First-principles data

Calculations on a surface Hf atom (bonded to 6 O, and to O of the adsorbate; 1.0 Å below the adsorbate-free surface's top heavy atom) beside intact adsorbed hexafluoroacetylacetone (enol) on hydroxylated m-HfO$_2$(001) at a bridging OH coverage of 7.6 nm⁻² (surface coverage 0.95 nm⁻²) with r²SCAN on r²SCAN+rVV10 geometries (remark: at best metastable, as a reacted form is lower) yield a ground-state q$_{Bader}$(Hf) of 2.67 e and a final-state Bader charge of Hf, including the core-hole charge of 2.82 e.